## uncovered (0001) face of ruthenium, N atom (bonded to 2 C and Hf) of intact adsorbed Hf(NMe2)4, 0.99 nm⁻² coverage
r2SCAN ΔSCF on r2SCAN+rVV10 geometries results
remark: not checked against measurements
N 1s core-electron binding-energy shift excluding final-state relaxation, relative to N coordinated by 2 C and Hf in gas-phase Hf(NMe₂)₄, once the work function of the surface without adsorbates is added: 1.74 eV